First-principles data

compound & space group & functional & remark & elastic Debye temperature [K] \\
\hline
Nb3InN & Cmcm & hybrid DFT (HSE06) & - & 327.7 \\
Hf$_{4}$PdPt$_{3}$ & Pm & DFT (r2SCAN) & - & 242.9 \\
ordered K$_{0.5}$Rb$_{2.5}$AuBr$_{2}$ & C2/m & hybrid DFT (HSE06) & - & 119.8 \\
Ti$_{4}$W & C2/m & DFT (PBEsol) & - & 336.4 \\
AmBr$_{2}$ & P2$_{1}$/c & DFT (r2SCAN) & - & 130.2 \\
Ag$_{2}$CoSn$_{4}$ & C2/m & DFT (PBEsol) & - & 260.2 \\
NiSiV & P-62m & SevenNet-l3i5 (machine-learned potential) & not the ground state & 485.0 \\
NbO$_{4}$Rb$_{3}$ & I-42m & DFT (PBEsol) & - & 183.6 \\